First-principles data

Q: What does r2SCAN+rVV10 give for a surface Ir atom (bonded to O and 9 Ir, and to Ga of the adsorbate; 1.2 Å below the adsorbate-free surface's top heavy atom; one of 2 alike) beside reacted GaCl3 (split into Cl2Ga (on Ir) and Cl (on Ir)) on Ir(111), with a quarter layer of O in fcc hollows (2×2) (coverage 0.98 per nm²) (remark: other products may be lower)?
A: The interatomic distance between bonded Ir and O atoms is 2.07 angstrom, the minimum Ir–Ir bond length is 2.64 angstrom, the longest Ir-Ir bond distance is 2.85 angstrom and the surface–adsorbate Ir–Ga bond length is 2.49 angstrom.